With r2SCAN meta-GGA, we obtain for an O atom (bonded to 1 In and 2 Ga; 3.27 Å from the defect) at an O vacancy holding one H (charge +1; as H on metal; the missing O was bonded to 3 In and 1 Zn; nearest metals Zn at 1.9 Å, In at 2.0 Å, In at 2.4 Å, In at 2.4 Å and Ga at 3.5 Å) in a-InGaZnO$_4$ (remark: such values missed their lab check; a learned potential made the glass) a ¹⁷O C_Q of 4.21 MHz and an electric field gradient asymmetry parameter of 0.38.
Calculations on an O atom (bonded to 1 In and 3 Zn; 3.44 Å from the defect) at an O vacancy holding one H (charge -1; as H on metal; the missing O was bonded to 4 Zn; nearest metals Zn at 1.1 Å, Zn at 1.6 Å, Zn at 2.2 Å, Zn at 3.2 Å and Zn at 3.3 Å) in a-InGaZnO (In:Ga:Zn = 1:1:4) with HSE06 on r2SCAN geometries (remark: such values missed their lab check; a learned potential made the glass; metals trap two of the electrons, and in HSE06 such forms are almost never as stable as charge +1; includes a lasting rearrangement of the glass) yield a ¹⁷O C_Q of 2.74 MHz.
Calculations on an O atom (bonded to 3 In and 1 Zn; 3.83 Å from the defect) at interstitial H (charge -1; as H on metal; nearest metals Zn at 1.6 Å, In at 2.1 Å, In at 2.9 Å, In at 3.0 Å and In at 3.1 Å) in amorphous In-Ga-Zn oxide (In:Ga:Zn = 4:2:3) with LAK on r2SCAN geometries (remark: such values missed their lab check; a learned potential made the glass; usually not the lowest form at this charge) yield a ¹⁷O C_Q of 2.44 MHz.
With HSE06 on r2SCAN geometries, we obtain for an O atom (neighbours Ga at 1.86 Å (which has 4 O), In at 2.05 Å (5 O), In at 2.28 Å (6 O), In at 2.57 Å (6 O); 2.08 Å from the defect) at an O vacancy (charge +2; the missing O was bonded to 2 In and 1 Ga; nearest metals In at 2.0 Å, In at 2.2 Å, Ga at 2.3 Å, In at 3.6 Å and Zn at 3.8 Å) in a-InGaZnO (In:Ga:Zn = 10:1:1) (remark: such values missed their lab check; a learned potential made the glass; includes a lasting rearrangement of the glass) a ¹⁷O C_Q of 4.64 MHz and an electric field gradient asymmetry parameter of 0.44.
With HSE06 on r2SCAN geometries, we obtain for an O atom (bonded to 2 In and 2 Zn; 3.12 Å from the defect) at an O vacancy (charge +2; the missing O was bonded to 3 In and 1 Zn; nearest metals Zn at 1.7 Å, In at 2.6 Å, In at 2.7 Å, In at 2.8 Å and Zn at 3.2 Å) in amorphous In-Zn oxide (In:Zn = 1:3) (remark: such values missed their lab check; a learned potential made the glass; includes a lasting rearrangement of the glass) a ¹⁷O C_Q of 1.91 MHz.
With r2SCAN with semicore states, we obtain for an O atom (bonded to 2 In and 1 Ga at 1.82 to 2.20 Å) in a-InGaZnO (In:Ga:Zn = 5:1:3) (pristine structure from quench run 2) (remark: such values missed their lab check; a learned potential made the glass; the sign means little, as η is near 1) a ¹⁷O C_Q of -4.56 MHz.
With LAK on r2SCAN geometries, we obtain for an O atom (bonded to 2 In and 1 Ga; 2.94 Å from the defect) at interstitial H (charge -1; as a hydroxyl; nearest metals In at 2.6 Å, In at 2.8 Å, In at 2.9 Å, Ga at 3.0 Å and In at 3.1 Å) in amorphous In-Ga-Zn oxide (In:Ga:Zn = 2:2:1) (remark: such values missed their lab check; a learned potential made the glass; the structure isn't a minimum in HSE06; metals trap two of the electrons, and in HSE06 such forms are almost never as stable as charge +1; includes a lasting rearrangement of the glass) a ¹⁷O C_Q of 4.40 MHz.
Calculations on an O atom (bonded to 4 In; 3.49 Å from the defect) at an O vacancy holding two H (charge +2; as one H on metal and a hydroxyl; the missing O was bonded to 3 In; nearest metals In at 1.8 Å, In at 2.5 Å, In at 2.7 Å, Zn at 3.3 Å and In at 3.5 Å) in amorphous In-Ga-Zn oxide (In:Ga:Zn = 3:1:1) with r2SCAN meta-GGA (remark: such values missed their lab check; a learned potential made the glass) yield a ¹⁷O C_Q of -2.48 MHz and an electric field gradient asymmetry parameter of 0.59.